First-principles data

NbRbO3 in Amm2, lattice parameters set to KNbO3 values
functional: GW (G0W0 from PBE)
calculated smallest direct gap: 3.816 eV

BAlN2 in C2
functional: GW (G0W0 from PBEsol)
calculated smallest direct gap: 4.028 eV

L21 Ru2MnSi
functional: PBEsol
remark: not the ground state
lowest optical phonon at the zone centre (negative if imaginary): 212.5 cm⁻¹

Ag2MgSiTe4 in I-4
functional: MS2
hole mass (harmonic mean over directions): 0.326 m_e

AuCl, two-dimensional crystal
functional: HSE06
calculated band gap: 3.45 eV

OsMgO3 in R-3
functional: PBEsol
remark: doubtful
formation energy: -1.58 eV per atom

PbCsBr3 in I4/mcm
functional: PBE0@PBE
calculated band gap: 2.97 eV

BaSi in Cmcm, +3% biaxial strain in the (001) plane, other dimensions held
functional: PBEsol
density of states within about 0.2 eV of the Fermi level: 0.385 states/eV per atom
energy relative to the unstrained cell: 13.83 meV/atom
mean in-plane stress, positive in tension: 2.295 GPa

CdPbTe2 in Cm
functional: rev-vdW-DF2
remark: doubtful
electron effective mass: 0.48 electron masses

ScInN2 in R-3m
functional: rev-vdW-DF2
hole mass (harmonic mean over directions): 0.416 m_e

Tl2As2HfS6 in P-3
functional: PBE
density: 5.256 g/cm³
mean distance to the nearest neighbour: 2.486 Å
lattice constant a: 6.737 Å
lattice constant c: 7.471 Å
mean distance from the Hf site to its 6 nearest neighbours: 2.559 Å

Cd3Li in P63/mmc
functional: revPBE
remark: doubtful
density of states within about 0.2 eV of the Fermi level: 0.293 states/eV per atom

MgSnS2, sheet, +2% uniaxial strain along a shortest lattice vector
functional: HSE06@PBE
calculated smallest direct gap: 2.451 eV

BiSbTe3, sheet, +3% biaxial strain in its plane
functional: PBE+D3(BJ)
electron affinity: 4.68 eV

ordered Ga0.25Al0.75P0.25As0.75 in Cm, under uniaxial strain of +0.8% in the [010] direction
functional: PBE
longest distance from P to its first shell of neighbours: 2.423 Å
mean transverse strain: -0.190 %

ordered Sn0.5Si0.5O2 in C2, +1% (010) biaxial strain
functional: MACE-MPA-0 (machine-learned potential)
energy relative to the unstrained cell: 0.453 meV/atom
mean in-plane stress, positive in tension: 0.394 GPa

GeTiO3 in P4mm
functional: GW (G0W0 from PBE)
calculated band gap: 3.04 eV

Au2Hf in I4/mmm, 8 GPa
functional: PBEsol
change in volume: -4.010 %

LiLaZn4Ge4 in P4mm
functional: MACE-MPA-0 (machine-learned potential)
formation energy: -0.26 eV per atom

ordered Ba0.5Sr0.5ZrO3 in P4/mmm, [100], [001] shear strain component = +5.4%
functional: PBEsol
hole mass (harmonic mean over directions): 1.310 m_e
energy relative to the unstrained cell: 10.35 meV/atom
shear stress: 4.274 GPa

MoNaO2 in R-3m
functional: PBE
density of states within about 0.2 eV of the Fermi level: 0.263 states/eV per atom
mean Fermi velocity: 6.321 10⁵ m/s

ordered Sn0.2Si0.8C in I-4m2
functional: PET-MAD-S 1.6 (machine-learned potential)
elastic constant C44: 188.2 GPa
Poisson's ratio (Hill average): 0.191
Vickers hardness (empirical estimate): 22.83 GPa
longitudinal speed of sound in a polycrystal: 9.651 km/s
transverse speed of sound in a polycrystal: 5.968 km/s
elastic Debye temperature: 871.0 K

AlIn2YO6 in R3
functional: PBEsol
formation energy: -2.43 eV per atom

Ni2PdPtSi4 in Pm, +0.8% (001) biaxial strain
functional: PBEsol
density of states within about 0.2 eV of the Fermi level: 0.254 states/eV per atom
energy relative to the unstrained cell: 1.539 meV/atom
mean in-plane stress, positive in tension: 2.245 GPa

MgGe2ZrO5 in P3m1
functional: rVV10
hole mass (harmonic mean over directions): 4.318 m_e

spinel Cr2CuS4, 5 GPa
functional: vdW-DF-cx
density of states within about 0.4 eV of the Fermi level: 0.393 states/eV per atom
spin polarisation near the Fermi level: 80.76 %
largest spin moment on one atom: 2.579 μB

S in P3221, 1.5 GPa
functional: PBE+D3(BJ)
hole mass (harmonic mean over directions): 0.630 m_e

HgMnSSe in P3m1, 1 GPa
functional: PBEsol
lattice constant a: 4.121 Å
lattice constant c: 6.674 Å
density: 6.202 g/cm³
mean distance to the nearest neighbour: 2.432 Å
shortest distance from S to its first shell of neighbours: 2.335 Å
longest distance from S to its first shell of neighbours: 2.548 Å

Ge3C in C2/m
functional: GFN1-xTB (tight binding)
volume: 17.9 Å³ per atom

marcasite-type FeSe2 in Pnnm, under uniaxial strain of +2.4% in the [010] direction
functional: PET-OMat-S (machine-learned potential)
energy relative to the unstrained cell: 7.351 meV/atom
uniaxial stress, positive in tension: 5.916 GPa

ordered Cd0.25Hg0.25Zn0.5S in P3m1
functional: PBEsol
hole mass (harmonic mean over directions): 0.255 m_e

Mg6N2PSb in P4/mmm
functional: PBE
calculated smallest direct gap: 1.280 eV